Simulation summary

Compound	System	Method	Remark	Smallest-magnitude principal value of the ⁷³Ge hyperfine tensor [MHz]	⁷³Ge hyperfine principal value A2 (ordered by magnitude) [MHz]	Largest-magnitude principal value of the ⁷³Ge hyperfine tensor [MHz]
α-quartz GeO2	hydrogen–nitrogen complex (H_i–N_O), charge +1, spin 1/2, about C1 symmetry, nucleus: Ge with 3 O at 1.71 to 1.73 Å and 1 N at 1.91 Å, 1.91 Å from the atom with the most spin, mean of 2 alike	HSE06	the isotropic part lacks core polarization	12.3	12.5	14.2
Ge	gold substitutional (Au_Ge), at the measured lattice, charge 0, spin 1/2, about Cs symmetry, nucleus: Ge with 3 Ge at 2.41 to 2.47 Å and 1 Au at 2.48 Å, 3.89 Å from the atom with the most spin	HSE06	sensitive to the k-mesh; rough, as it's sensitive to the k-mesh; the isotropic part lacks core polarization	4.40	5.09	7.73